Simulation summary

Q: What does HSE06, with r2SCAN's spin-orbit correction give for CeMgSbN [P4/nmm]?
A: The computed band gap in the photodiode is 0.59 eV.

Task: estimate the DFT-r2SCAN result for BeSb2Si [#122].
Answer: formation energy 0.03 eV/atom